Simulation summary

LAK on r²SCAN geometries run on InGaZnO4 in the amorphous phase, In atom (neighbours O at 2.10, 2.11, 2.15, 2.20 and 2.27 Å; nearest metal Zn at 3.03 Å; 4.53 Å from the defect) at an O vacancy (charge +1; the missing O was bonded to 2 Ga and 1 Zn; nearest metals Ga at 1.7 Å, Zn at 1.9 Å, In at 2.8 Å, Ga at 2.8 Å and In at 3.4 Å) (remark: a learned potential made the glass; this form is never the stable one in HSE06) finished: l = 0 component of the spin population in the atom's PAW augmentation sphere = 0.004 electrons, p contribution to the atom's net spin in its projector augmented-wave (PAW) sphere = 0.003 electrons, d component of the site-projected spin magnetisation (PAW sphere) = 0.001 electrons